Calculated properties

r2SCAN molecular dynamics predicts that the recoil ejection of Si from the surface of rearranged amorphous Si₃N₄ with NH₂ and NH groups (Si knocked outward at 0° to the surface normal, starting 3.29 Å below the highest atom, 4 Si-N bonds to the substrate, 1.16 nm² supercell at 0 K) (remark: not checked against measurements; a learned potential made the glass) has an outward kinetic energy of escaped silicon (estimated, 19.35 eV recoil) of 1.00 eV and an outward kinetic energy of escaped silicon (estimated, 20.96 eV recoil) of 2.75 eV.